First-principles data

Task: estimate the ωB97X-D3(BJ) result for the vapor-phase conversion of MoO2F2 and SiCl4 into MoO2ClF and SiCl3F by exchange of ligands.
Answer: r_Mo–Cl (new bond in product 1) 2.24 Å, Mayer's bond order for the new molybdenum-chlorine bond in the first-listed product 0.99, q_Hirshfeld(Mo) in product 1 0.99 e, length of the newly formed Si–F bond in the second product 1.58 Å, Si-F Mayer BO (bond formed, product 2) 1.18 and partial atomic charge of silicon in the second product (Hirshfeld method) 0.42 e

Q: What does ωB97X-D3(BJ) give for the MoOCl3 + Si2Cl6 → MoO(SiCl3)Cl2 + SiCl4 silylation transition state in the gas phase (reaction path with spin multiplicity 2)?
A: The bond-breaking Mo···Cl distance is 2.43 Å, the bond order (Mayer) of the Mo–Cl bond undergoing cleavage is 0.67, the length of the breaking Si–Si bond is 2.64 Å, the breaking-bond Si-Si bond order (Mayer) is 0.53, the d(Mo–Si) of the forming bond is 2.78 Å and the Mayer bond order of the incipient Mo···Si bond is 0.38.